Calculated properties

Calculations on orthorhombic ordered Si0.5Sn0.5 [Pmma, #51] with PET-MAD-S 1.6 (machine-learned potential) yield a volume of 27 Å^3/atom.

With MACE-MPA-0 (machine-learned potential), we obtain for rhombohedral Li2Na2OS [R-3m, #166] a C11 of 23.49 GPa, a C12 of 42.46 GPa, a C13 of 28.27 GPa, a C33 of 71.05 GPa and a C44 of 26.16 GPa.

With GGA-PBE, we obtain for orthorhombic MnReMoB2 [Pnnm, #58] a unit cell dimension a of 7.213 angstrom, a cell length b of 9.405 angstrom and a unit-cell edge length c of 3.090 angstrom.

Calculations on 1T-HfSe2 [P-3m1] (-3% biaxial strain in the (0001) plane) with PET-OMat-S+D3(BJ) (machine-learned potential) yield a strain-induced change in total energy of 18.95 meV/atom and an average in-plane normal stress (+ tensile, − compressive) of -4.210 GPa.